Simulation summary

According to TM, Hg3Be5S7Se (P3m1) (+2.4% biaxial strain in the (10-10) plane) has a calculated smallest direct gap of 0.313 eV. According to TASK, In4Te2SeS (R3m) has a calculated smallest direct gap of 1.230 eV. At the EV93 level, CdH2F4 (Fddd) shows a calculated smallest direct gap of 5.323 eV. At the HSE level, CdBe3S4 (P-43m) shows a calculated smallest direct gap of 4.166 eV. According to rev-vdW-DF2, N3I (iodine azide) (Cmc21) (at 4 gigapascals) has a calculated smallest direct gap of 1.222 eV. According to evGW0@PBEsol, YSiO (R-3m) has a calculated smallest direct gap of 1.492 eV and a median energy of optical transitions of 4.453 eV. At the GW (G0W0 from r2SCAN) level, AlInO3 (R3c) (-1.5% equibiaxial strain in (0001)) shows a calculated smallest direct gap of 4.714 eV. According to MN12-SX, Cs3SO4F (P-43m) has a calculated smallest direct gap of 5.535 eV. At the HSE level, Ba6SbP5 (P31m) shows a calculated smallest direct gap of 1.271 eV. According to HSE, ZrCdTlKS4 (I222) has a calculated smallest direct gap of 3.429 eV. At the GW (G0W0 from HSE06) level, PtSnS3Se (Pm) shows a calculated smallest direct gap of 2.347 eV and a median energy of optical transitions of 5.006 eV. According to DFT-LDA, MoSe2 (molybdenum(IV) selenide) (P-6m2) (at 2 gigapascals) has a calculated smallest direct gap of 1.533 eV. Experimentally, MoSe2 (P63/mmc) at ambient pressure has a smallest direct gap of 1.55 eV (single crystal, 300 K, A exciton transition energy, exciton binding not added, piezoreflectance).